Calculated properties

ZnCdHgO3 (space group P1) by PBEsol+D3(BJ) (remark: doubtful: it includes the strain energy of another functional's geometry) → ΔHf -0.89 eV/atom
Zr4PdAu (space group I422) by MS-B86bl → ΔHf -0.51 eV/atom
Hf2SnS6 (space group C2/m) by DFT-LDA (remark: doubtful: it includes the strain energy of another functional's geometry) → ΔHf -1.26 eV/atom
WNi2Al (space group P63/mmc) by DFT (PBEsol) → ΔHf -0.18 eV/atom
NbAl (space group P2_1/m) by MS-B86bl → ΔHf -0.31 eV/atom
Zn2Sn2P3As (space group C2) by DFT-LDA → ΔHf -0.18 eV/atom
La2Ni (space group I4/mcm) by r2SCAN meta-GGA → ΔHf -0.13 eV/atom
Rb2LiAlH6 (space group P-3m1) by PET-MAD-S 1.6 (machine-learned potential) → ΔHf -0.34 eV/atom